Simulation summary

## Mg4TaNbN6 in Cm
RPA@r²SCAN results
remark: doubtful: the cell and its end members may not have kept one structure
ΔE_mix vs. Cmc21 Mg₂TaN₃ and Cmc21 Mg₂NbN₃: 19.28 meV/atom